First-principles data

As measured, Fe3Ge (Pm-3m) has a saturation moment per atom of 1.65 μB (cubic L1_2 (ε1), 0 K). We ran DFT-r2SCAN on L12 Fe3Ge and found that its magnetic moment per atom is 1.95 Bohr magnetons per atom. We ran r²SCAN+rVV10 on P-6m2 MoP(10-10) on Pnma CaSc2O4(100), fit 4 (remark: this method failed a lab check: work of separation) and found that its work of separation is 0.837 J/m2. We ran r²SCAN+rVV10 with HSE06 band edges on MgAl2Se4 on WTeS and found that its CBO (MgAl2Se4 relative to WTeS) is 1.09 eV. We ran r²SCAN+rVV10 on tetragonal Sn(110) deposited on orthorhombic Ta5B6(010) and found that its shortest interfacial contact distance is 2.30 angstrom. When ZnO/Mg0.125Cd0.25Zn0.625O grown on ZnO(0001) is calculated with HSE06+SOC, the CBO (Mg0.125Cd0.25Zn0.625O relative to ZnO) is -0.394 eV, the theoretical band gap of ZnO is 2.47 eV and the theoretical band gap of Mg0.125Cd0.25Zn0.625O is 2.05 eV. We ran r²SCAN+rVV10 with HSE06 band edges on hexagonal GaS(0001) with a rhombohedral NaInSe2(01-12) overlayer and found that its VBO (NaInSe2 relative to GaS) is -0.212 eV and its CBO (NaInSe2 relative to GaS) is -0.708 eV. When rhombohedral Bi2Se3(0001) deposited on tetragonal BaHfN2(001) is calculated with r²SCAN+rVV10, the work of separation is 0.520 J/m2, the shortest interfacial contact distance is 3.33 angstrom and the interfacial dipole is 2.22 eV. When cubic GaSb(110) with a cubic ZrO2(110) overlayer is calculated with r²SCAN+rVV10 with HSE06 band edges, the VBO (ZrO2 relative to GaSb) is -3.60 eV and the CBO (ZrO2 relative to GaSb) is 0.778 eV. We ran a learned potential, on a structure that it relaxed and DFT didn't on HfPt2Si (Cmcm) (partner: MgO(001)) and found that its adhesion energy per unit area on MgO(001) from a machine-learned interatomic potential (geometry optimized with the same potential, not DFT) is 0.95 J/m2, its MLIP wetting ratio with MgO(001) (MLIP-relaxed structure, no DFT relaxation) is 0.19 and its interface energy with MgO(001) (MLIP, on an MLIP-relaxed structure without DFT relaxation) is 2.75 J/m2. We ran r²SCAN+rVV10 with HSE06 band edges on tetragonal AgTaF6(001) with a cubic Sc2O3(100) overlayer and found that its VBO (Sc2O3 relative to AgTaF6) is 0.666 eV and its CBO (Sc2O3 relative to AgTaF6) is 1.15 eV. When cubic Na(110) deposited on tetragonal Nb5Si3(110), coincidence cell 2 is calculated with r²SCAN+rVV10, the work of separation is 1.41 J/m2, the shortest interfacial contact distance is 2.80 angstrom and the contact potential difference Φ(Na) − Φ(Nb5Si3) is -1.90 eV. We ran r²SCAN+rVV10 with HSE06 band edges on a SnSe2/HfNBr heterobilayer (remark: this method failed a lab check: barrier for holes) and found that its VBO (HfNBr relative to SnSe2) is -0.484 eV. When NiGa on GaP(110) is calculated with r²SCAN with HSE06 band edges (remark: this method failed a lab check: a barrier's change between two contacts on one III–V crystal; this method failed a lab check: a barrier's change between two nitrides or other such compounds on Si or Ge), the n-type barrier height is 1.31 eV and the p-type barrier height is 0.927 eV. When Sr in contact with AlSb(001) is calculated with DFT-r2SCAN, the interfacial energy is -3.04 J/m2. When orthorhombic Ag3Sn(100) deposited on cubic YPtSb(110) is calculated with r²SCAN+rVV10, the shortest interfacial contact distance is 2.78 angstrom and the interfacial dipole is 0.863 eV. We ran r²SCAN+rVV10 with HSE06 band edges on Mg(OH)2 on GaSe and found that its CBO (Mg(OH)2 relative to GaSe) is 2.37 eV. We ran r²SCAN+rVV10 on tetragonal Ta2Se(001) deposited on rhombohedral RbHoS2(0001) and found that its shortest interfacial contact distance is 3.42 angstrom and its interfacial dipole is 1.96 eV. We ran r²SCAN+rVV10 with HSE06 band edges on the hexagonal Mg(0001)/hexagonal CuScO2(11-20) interface, coincidence cell 3 (remark: this method failed a lab check: a barrier's change between two metals on one substrate) and found that its n-type barrier height is 1.15 eV and its p-type barrier height is 2.50 eV. We ran HSE06+SOC on GaN/In0.1875Ga0.8125N on GaN(10−10) and found that its CBO (In0.1875Ga0.8125N relative to GaN) is -0.484 eV, its theoretical band gap of GaN is 3.22 eV and its theoretical band gap of In0.1875Ga0.8125N is 2.48 eV. When Cr in contact with CdZnTe2(110) is calculated with r²SCAN with HSE06 band edges (remark: this method failed a lab check: a barrier's change between two contacts on one III–V crystal; this method failed a lab check: a barrier's change between two nitrides or other such compounds on Si or Ge), the n-type barrier height is 0.406 eV and the p-type barrier height is 1.07 eV. When the cubic LuPd(110)/cubic Lu2O3(110) interface is calculated with r²SCAN+rVV10 with HSE06 band edges (remark: this method failed a lab check: a barrier's change between two metals on one substrate), the n-type barrier height is 1.03 eV and the p-type barrier height is 4.69 eV. We ran r²SCAN+rVV10 on cubic NbC(100) deposited on cubic MgO(100) (remark: this method failed a lab check: work of separation) and found that its work of separation is 0.577 J/m2. When cubic Ag(100) deposited on rhombohedral NaYS2(10-14) is calculated with r²SCAN+rVV10, the shortest interfacial contact distance is 2.74 angstrom and the interfacial dipole is 1.02 eV. We ran r²SCAN+rVV10 on monoclinic Co2Al9(101) deposited on trigonal CaMg2As2(0001) (remark: this method failed a lab check: work of separation) and found that its work of separation is 1.34 J/m2.